Computed values

1. BaMg3 (space group Fm-3m), (110) surface, 22.0 Å film: GGA-PBEsol electronic density of states near the Fermi level (within about 0.2 eV) 0.744 states/eV per atom
2. Sc5SbSe5, (100) film, about 12 Å thick (on the ordered crystal's own axes): DFT-LDA electronic density of states near the Fermi level (within about 0.2 eV) 0.515 states/eV per atom